Simulation summary

crystal & system & theory & bilayer binding energy [J/m^2] \\
\hline
Sb2S2Te & sheet, two layers, parallel, S over S & rev-vdW-DF2 & 0.172 \\
At$_2$Pb & 2D sheet, two layers, turned 180°, At over At & rev-vdW-DF2 & 0.123 \\
ordered Ga$_{0.5}$Al$_{0.5}$Se$_{0.5}$S$_{0.5}$ & 2D sheet, two layers, parallel, Se over S & PET-MAD-S 1.6+D3(BJ) (machine-learned potential) & 0.183 \\